When GeLa₂S (R-3m) is calculated with r²SCAN+rVV10, the ω_p is 1.49 eV, the rms electron group velocity at E_F is 3.27 ×10⁵ m/s, the figure of merit ρ_0λ is 80.4 ×10⁻¹⁶ Ω m², the ω_p,min is 1.19 eV, the highest plasma frequency ω_p in any direction is 1.61 eV and the product of bulk resistivity and mean free path (ρ_0λ) along the optimal axis is 67.8 ×10⁻¹⁶ Ω m².